Simulation summary

We ran r²SCAN on corundum-type In2O3 (R-3c) and found that its lattice parameter a is 5.508 Å, its c-axis length is 14.56 Å, its ρ is 7.231 g/cc, its mean nearest-neighbor separation is 2.130 Å and its smallest interatomic separation is 2.130 Å. As measured, it has a = 5.49, c = 14.52 Å (corundum type) and a density of 7.31 g/cm³ (rhombohedral).